First-principles data

Calculations on KLiMgBr4 (P21/m) with r2SCAN+rVV10 yield a hole eff. mass (b direction) of 0.62 m₀, a m_h at 4° to [100] of 4.9 m₀ and a hole effective mass m_h* at 4° from the (001) normal of 35 m₀.
Calculations on Ag2In8Sn (P-1) with r²SCAN yield a theoretical electronic band gap of 0.0 eV.
Calculations on NdRu2P2 (I4/mmm) with r²SCAN (remark: metallic, and in good metals electrons carry most of the heat) yield a K/G of 1.53, a longitudinal sound velocity of 4.97 km s⁻¹, a shear wave velocity of 2.94 km s⁻¹, an average sound velocity of 3.25 km s⁻¹, a Debye characteristic temperature of 378 K and a minimum lattice thermal conductivity of 0.92 W m-1 K-1.
With r²SCAN, we obtain for LaCo5 (Imma) a density of electronic states at ε_F of 0.78 per eV per atom.